{"formula": "Mo2S3Se", "sg": "Pmc21", "xc": "r²SCAN+D3(BJ)", "mean atomic volume [Å³/atom]": 18.6}
{"formula": "NiCuSn2", "sg": "P-3m1", "xc": "OFR2", "average DOS within approximately ±0.2 eV of the Fermi level [states/eV per atom]": 0.402, "⟨vF⟩ [10⁵ m/s]": 8.402}
{"formula": "monoclinic Zr3Nb4N7", "sg": "Cm, No. 8", "case": "neutral vacancy on the zirconium sublattice (V_Zr) (site 3 of 3), 42 atoms per supercell", "xc": "DFT (r2SCAN)", "mean outward relaxation of the nearest neighbours around the defect [Å]": 0.066, "largest host-atom relaxation distance [Å]": 0.249}
{"formula": "orthorhombic TiNi2Cu(0 0 1)", "sg": "Pmmn, No. 59", "case": "13.1-Å-thick slab", "xc": "DFT (PBEsol)", "WF [eV]": 4.31}
{"formula": "tetragonal U2Co2Sn(1 0 0)", "sg": "P4/mbm, No. 127", "case": "7.2-Å-thick slab", "xc": "DFT (r2SCAN)", "remark": "doubtful: it includes the strain energy of another functional's geometry", "surface formation energy [J/m^2]": 1.54}
{"formula": "Cd4S3Te", "sg": "R3m", "case": "(11-20) surface, 4.2 Å film", "xc": "hybrid DFT (HSE06)", "CBM depth below vacuum [eV]": 3.38}
{"formula": "cubic MgNbIrNi", "sg": "F-43m, No. 216", "xc": "AM05", "average DOS within approximately ±0.4 eV of the Fermi level [states/eV per atom]": 0.869}
{"formula": "rhombohedral ZrS2", "sg": "R-3m, No. 166", "case": "2D sheet, number of layers: 4", "xc": "vdW-DF3-opt1", "CBM depth below vacuum [eV]": 5.72}
{"formula": "orthorhombic BeCd2SeTe2(1 0 0)", "sg": "Imm2, No. 44", "case": "8.4-Å-thick slab", "xc": "HSEsol", "ionisation energy [eV]": 5.72}
{"formula": "MgScGaSe4", "sg": "P222", "xc": "DFT (PBEsol)", "directional harmonic mean hole mass ⟨1/mh*⟩⁻¹ [mₑ]": 1.716, "Voigt–Reuss–Hill shear modulus [GPa]": 9.15, "Young's modulus (Voigt–Reuss–Hill average) [GPa]": 25.16, "largest normal-mode wavenumber at the simulation cell's Brillouin-zone center [cm⁻¹]": 296.7, "ΔH_mix relative to MgSc2Se4 (P-42m) and MgGa2Se4 (P-42m) [meV/atom]": 19.48, "Voigt-Reuss-Hill Poisson ratio ν_VRH": 0.375}
{"formula": "Ti8Ir2Ga", "sg": "C2/m", "xc": "DFT (r2SCAN)", "E_form [eV atom⁻¹]": -0.52}
{"formula": "triclinic Te5S", "sg": "P1, No. 1", "xc": "HSE06+D3(BJ)", "calculated E_gap [eV]": 0.60}
{"formula": "monoclinic LaSbO4(0 0 1)", "sg": "C2/c, No. 15", "case": "6.1-Å-thick slab", "xc": "hybrid DFT (HSE06)", "calculated lowest direct band-gap energy E_dir [eV]": 3.802}
{"formula": "hexagonal RaPdO3", "sg": "P63mc, No. 186", "case": "copper-for-palladium substitution (Cu_Pd), 1 in every 6 substituted", "xc": "hybrid DFT (HSE06)", "net spin magnetic moment per cell [μB]": 1, "largest local magnetic moment (spin contribution) [μB]": 0.441}
{"formula": "trigonal Cd2HgSSe2(11-20)", "sg": "P3m1, No. 156", "case": "6.4-Å-thick slab", "xc": "DFT-LDA", "CBM depth below vacuum [eV]": 4.40}
{"formula": "Na2LiCoH6", "case": "thin film exposing the (110) face, approximately 7 Å thick, with F on the outermost H sites", "xc": "DFT (PBEsol)", "ionisation energy [eV]": 5.27}
{"formula": "L10 NiCu", "case": "palladium-for-nickel substitution (Pd_Ni), 1 in every 16 substituted", "xc": "DFT (PBEsol)", "average DOS within approximately ±0.4 eV of the Fermi level [states/eV per atom]": 1.512}
{"formula": "NiPdCu4Si2", "sg": "Cmmm", "xc": "DFT (r2SCAN)", "mean atomic volume [Å³/atom]": 11.9}
{"formula": "HfZrS2Te2", "sg": "C2/m", "case": "sheet, 2 layers", "xc": "rVV10", "cleavage energy [J/m^2]": 0.38}
{"formula": "trigonal ordered Sr0.5Ca0.5AuSn(11-20)", "sg": "P-3m1, No. 164", "case": "7.2-Å-thick slab", "xc": "DFT (PBEsol)", "average DOS within approximately ±0.2 eV of the Fermi level [states/eV per atom]": 0.556}
{"formula": "FeSi2", "sg": "Cmce", "case": "Nb substituting for Fe (site 2 of 2), 1 in 16", "xc": "DFT (PBEsol)", "remark": "doubtful", "calculated largest spacing between adjacent energy levels near the Fermi level [eV]": 0.362, "experiment": "undoped FeSi2 (β, Cmce): band gap = 0.87 eV (pseudo-direct, approximate)"}
{"formula": "trigonal BiGaTeO6", "sg": "P312, No. 149", "case": "germanium-for-gallium substitution (Ge_Ga), 1 in every 6 substituted", "xc": "hybrid DFT (HSE06)", "remark": "doubtful: it includes the strain energy of another functional's geometry", "substitutional energy [eV]": 2.62}
{"formula": "cubic Cs6TeSO8F2", "sg": "F-43m, No. 216", "xc": "hybrid DFT (HSE06)", "remark": "doubtful: the cell and its end members may not have kept one structure", "ΔH_mix relative to Cs3TeO4F (P-43m) and Cs3SO4F (P-43m) [meV/atom]": 6.644}
{"formula": "cubic ordered BaZr0.5Ti0.5O3", "sg": "Fm-3m, No. 225", "case": "antimony-for-titanium substitution (Sb_Ti), 1 in every 4 substituted", "xc": "r²SCAN+rVV10", "remark": "doubtful", "net spin magnetic moment per cell [μB]": 0.333, "largest local magnetic moment (spin contribution) [μB]": 0.073}